First-principles data

CaSrBa2S4 (#10), ε = +2.25% along [100], all other strain components zero by PET-OMAD-S (machine-learned potential) (remark: without LO-TO splitting) -> highest optical phonon frequency at Γ 239 cm⁻¹